Computed values

compound; symmetry; system; functional; remark; result
tetragonal (P42/nmc) ZrO2 co-doped with 6.25 at.% Al and 6.25 at.% Ta (cation basis); -; zero pressure, one Zr28Al2Ta2O64 SQS; PBEsol; "not checked against measurements; the tetragonal cell is distorted, and is tetragonal only on average; the cell is held, and may deform if free"; mean high-frequency relative permittivity 5.44
gas-phase dissociation MgEt(NH2)⁻ → MgEt⁻ + NH2; -; -; ωB97M-V//ωB97X-D3(BJ); not checked against measurements; energy change on dissociation at 0 K 2.80 eV
unsupported 5-cation-layer (111) slab cleaved from ferroelectric o-HfO2 (Pca21); -; bulk polarization along c, N in place of O on the positive termination and H⁺ bound to the negative one, 1 of each per 45 Å² cell; one-shot HSE06 on r2SCAN+rVV10 orbitals and geometries; "not checked against measurements; sensitive to the arrangement of H; the k-mesh can miss a band edge"; "ionization energy at the positive polar face 7.19 eV; ionization potential of the negatively polarized surface 6.81 eV; electron affinity (EA) on the face with positive polarisation charge 1.72 eV; E_vac − E_CBM at the negative polar face 1.35 eV; calculated Eg (counting any surface states) 5.46 eV"
amorphous oxide of In and Zn in the atomic ratio 1:5; -; "Zn atom (bonded to 3 O and 1 H; to 4 O without the defect; 1.73 Å from the defect) at an O vacancy holding one H (charge -1; as H on metal; the missing O was bonded to 1 In and 3 Zn; nearest metals Zn at 1.8 Å, Zn at 2.2 Å, In at 2.3 Å, Zn at 2.5 Å and Zn at 3.1 Å)"; r²SCAN; "such values missed their lab check; a learned potential made the glass; it may ionize in a larger cell; metals trap two of the electrons, and in HSE06 such forms are almost never as stable as charge +1"; "⁶⁷Zn NMR quadrupolar coupling parameter C_Q -20.7 MHz; EFG tensor asymmetry 0.88"
beta-Ga2O3; -; substitutional In impurity at the Ga site complexed with interstitial H, charge +1, at a 6-fold site of Ga, C1 symmetry, local vibrational mode: the 3rd highest of 3, a bend or wag of H across its bond to O; RPBE at r2SCAN's lattice; may lie within the host's longitudinal optical band; harmonic wavenumber for a supercell of 80 lattice sites with single-k-point sampling 902 1/cm
amorphous HfOF2; -; ligand transfer F* + Hhfac → hfac* + HF, which hands hfac to a top Hf atom (originally bonded to 6 F), surface area of 1.39 nm² per cell; r2SCAN+rVV10; one site of one small amorphous model; "qTS(F) of the reacting atom (Bader) -0.76 e; qTS(H) of the reacting atom (Bader) 0.70 e"
unsupported 5-cation-layer (111) slab cleaved from ferroelectric o-ZrO2 (Pca21); -; P ∥ c, 4 H2O(ads) per face and 1 H⁺ transferred (+ face → − face) per 46 Å² cell; r2SCAN+rVV10; not checked against measurements; "effective coordination number in cation layer 1, counted from the positively polarized surface 6.9; effective coordination number in cation layer 2, counted from the positively polarized surface 6.7; effective coordination number in cation layer 3, counted from the positively polarized surface 6.8; effective coordination number in cation layer 4, counted from the positively polarized surface 6.7; effective coordination number in cation layer 5, counted from the positively polarized surface 6.7"
amorphous In-Zn oxide (In:Zn = 1:2); -; "O atom (bonded to 2 In and 2 Zn; 2.86 Å from the defect) at an O vacancy holding two H (charge +2; as one H on metal and a hydroxyl; the missing O was bonded to 2 In and 2 Zn; nearest metals Zn at 2.0 Å, In at 2.1 Å, In at 2.6 Å, Zn at 3.0 Å and Zn at 3.0 Å)"; LAK on r2SCAN geometries; "such values missed their lab check; a learned potential made the glass"; ¹⁷O quadrupolar coupling constant C_Q 1.95 MHz
β-Si3N4; -; interstitial Mg, +2 charge state, excluding phonon scattering by free carriers, isotropic average; r2SCAN + T-matrix and Boltzmann transport; "this method missed its lab check on dopants that give free carriers; the defect's scattering is probably a little low; this method makes the pure crystal's conductivity far too high; a defect's relative effect may be much too large; rough, as an atom is too loosely held to be harmonic"; "defect concentration at which κ_latt(300 K) is 10% below its defect-free value 2.2e+19 cm⁻³; defect concentration at which κ_latt(300 K) is 50% below its defect-free value 3.1e+20 cm⁻³"
a-Al2O3 slab with 7.2 surface OH per nm²; -; "MoCl5 adsorbed on a full inhibitor layer of methanesulfonic acid (bound by MeSO3H + OH* → CH3SO3* + H2O; 3.6 per nm²), A = 1.11 nm² per cell"; r2SCAN+rVV10; "not checked against measurements; one patch of a glass that a learned potential made; the slab has a lower form"; molecular E_ads, negative for exothermic adsorption -1.15 eV
amorphous In-Ga-Zn oxide (In:Ga:Zn = 2:2:1); -; 98 O atoms, defect-free, quenched sample 8; r²SCAN; "not checked against measurements; a learned potential made the glass"; "mean initial-state ΔEB(O 1s) for the 5 sites with 2 In + 2 Zn coordination (zero at the mean of all O sites) -0.06 eV; mean initial-state O 1s BE shift of the 5 atoms with 3 In nearest neighbors (vs. the overall O mean) -0.31 eV; mean initial-state ΔEB(O 1s) for the 8 sites with 3 In + 1 Ga coordination (zero at the mean of all O sites) 0.05 eV; mean initial-state ΔEB(O 1s) for the 5 sites with 3 In + 1 Zn coordination (zero at the mean of all O sites) -0.32 eV; mean initial-state ΔEB(O 1s) for the 20 sites with 1 In + 2 Ga coordination (zero at the mean of all O sites) 0.20 eV; mean initial-state O 1s BE of the 3 atoms with a first shell of 1 In, 2 Ga and 1 Zn minus that of all O atoms 0.62 eV"
CaPd2P2; I4/mmm; -; r²SCAN; not checked against measurements; "aa component of the squared intraband plasma frequency, (ħω_p,aa)² 20.0 eV²; ħ²ω_p² (Drude, E ∥ c) 38.0 eV²"